DFT results

- Fe6Si6Ti in P6/mmm, hexagonal: r²SCAN (remark: metallic, and in good metals electrons carry most of the heat) bulk modulus divided by modulus of rigidity 1.40, compressional wave velocity 7.59 km s⁻¹, transverse acoustic velocity 4.59 km s⁻¹, Debye sound velocity v_D 5.07 km s⁻¹, Debye temperature T_D 655 K, minimum lattice contribution to the thermal conductivity 1.8 W/m·K
- KCu2H3Se2O10 in C2/m: r²SCAN hole effective mass along b 1.8 m0, hole effective mass along the a axis 5.8 m0
- HfTe5 in Cmcm, orthorhombic: r2SCAN+rVV10 bulk modulus B_0 25 GPa
- CaS4SiSr in Ama2, orthorhombic: r²SCAN energy above the convex hull 25 meV per atom, E_coh per atom 4.68 eV atom⁻¹, volumetric mass density 2.76 g/cm³
- Sc2Zr2SbAs in I4mm: r²SCAN unscreened Drude plasma energy 3.46 eV, minimum unscreened plasma energy over polarizations 2.40 eV, lowest plasmon excitation energy 16.93 eV, solar absorptivity of the opaque material 46 %, daylight transmission at 10 nm thickness 33 %, width of the hyperbolic region 0.00 eV
- TlTbP2Se6 in P21: r2SCAN+rVV10 formation enthalpy -0.8 eV atom⁻¹
- ScSi2Y2 in P4/mbm, tetragonal: r²SCAN plasma energy 2.32 eV, √⟨v_F²⟩ 2.95 ×10⁵ m/s, product of resistivity and mean free path 29.4 ×10⁻¹⁶ Ω m², plasma frequency along the direction where it is lowest 2.12 eV, plasma frequency along the direction where it is highest 2.41 eV, figure of merit ρλ along the optimal transport axis 27.2 ×10⁻¹⁶ Ω m²
- Al2Au3Sc in P6_3/mmc, hexagonal: r²SCAN formation enthalpy -0.6 eV atom⁻¹